compound & space group & case & functional & remark & result \\
\hline
clean Mo(110) surface & - & reaction MoO2(acac)2 → MoO(acac)2* + O* (MoO2(acac)2 = bis(acetylacetonato)dioxomolybdenum) at a full inhibitor layer of acetic acid (bound by AcOH → C2H3O* + O* + ½ H2; 3.9 per nm²), 1.54 nm² of surface per supercell & rev-vdW-DF2//r2SCAN+rVV10 & not checked against measurements; other bonds change too & reaction energy (from the separated reactants to the adsorbed products) -2.62 eV \\
one V atom on a substrate-free 1H-MoSe₂ single layer with an isolated Se vacancy in the upper atomic plane of Se & - & - & HSE06+rVV10 on r2SCAN+rVV10 geometries & the same calculation in r2SCAN+rVV10 missed its lab check & binding energy (at its deepest site, against the free atom, positive if bound) 4.08 eV; energy relative to the free atom (at the transition state for passing through) -1.15 eV; energy relative to an adatom on the pristine sheet (at its deepest site) -2.47 eV; energy relative to an adatom on the pristine sheet (at the transition state for passing through) 0.45 eV \\
amorphous Si3N4 with 4.3 NH2 and 4.3 NH per nm² & - & etch step (*N)3Si(NH2) + HF(g) + H2O(g) → (*N)3SiF + H2O(g) + NH3(g) (HF replacing NH2, with H2O as the proton's relay), at the Si that starts bonded to N at 1.72, N at 1.75, N at 1.77 and N at 1.77 Å, whose 1.72 Å bond breaks, 1.16 nm² cell & r2SCAN+rVV10 & its edge-sharing tetrahedra may be unusually reactive; one patch of a glass that a learned potential made; one site of one small amorphous model; the surface is metastable, as it has a lower form & highest occupied level of the slab (after the step, with any gaseous product gone, relative to vacuum) -4.72 eV; lowest unoccupied level of the slab (after the step, with any gaseous product gone, relative to vacuum) -0.86 eV; change in the cell's outward dipole (after the step, with any gaseous product gone, from the surface before the step) -0.14 e Å \\
pentatitanium trisilicide & P6₃/mcm, #193 & Ti-rich by 0.2 at.% & PBEsol + transition-state theory with r2SCAN vibrations & the same calculation in r2SCAN missed its lab check on diffusion in compounds; a lower path may exist & Arrhenius activation energy at 300 °C of the net-transport (not tracer) diffusivity of Ti (in the basal plane) 4.56 eV; log10 of the net-transport (not tracer) diffusivity of Ti in cm²/s at 100 °C (in the basal plane) -60.7; log10 of the net-transport (not tracer) diffusivity of Ti in cm²/s at 300 °C (in the basal plane) -39.7; log10 of the net-transport (not tracer) diffusivity of Ti in cm²/s at 400 °C (in the basal plane) -33.7 \\
[Cu(H₂O)₆]²⁺ + CH₂N₅⁻ = [Cu(CH₂N₅)(H₂O)₅]⁺ + H₂O (aqueous) & - & ligand, in any protonation state: 5-aminotetrazolate & LC-ωPBE-D3(BJ)/SMD//B3LYP-D4 with no outer waters & the same calculation in ωB97M-V/SMD missed its lab check; the method's mean absolute error on like measurements is 8.8 log units & log10 of the binding constant at 25 °C 10.3 \\
alpha-quartz GeO2 & P3121 & F migration by the vacancy mechanism, path: the lowest for long-range travel, on O's site, paired with a vacancy of O, charge +1 & HSE06 hybrid DFT & not checked against measurements & migration barrier 3.80 eV \\
amorphous InGaZnO4 of low density (5.24 g/cm³) & - & O atom (bonded to 2 In and 2 Zn at 2.09 to 2.28 Å), defect-free, quenched sample 7 & HSE06 on r2SCAN geometries & such values missed their lab check; a learned potential made the glass & quadrupole coupling C_Q of ¹⁷O -2.44 MHz \\
*SiSiSi → *Si₂ + *Si over Ru(101̄5) & - & - & harmonic transition-state theory on r2SCAN+rVV10//rev-vdW-DF2 & the same calculation in rev-vdW-DF2 missed its lab check on barriers; an adsorbate's atoms are at most weakly bonded to each other; the barrier may be too low, as DFT didn't follow the whole path & log10 of the forward rate constant in s⁻¹ (200 °C) 1.5; log10 of the forward rate constant in s⁻¹ (300 °C) 3.5; log10 of the forward rate constant in s⁻¹ (400 °C) 4.8; log10 of the backward rate constant in s⁻¹ (300 °C, per site at unit coverages) 1.4 \\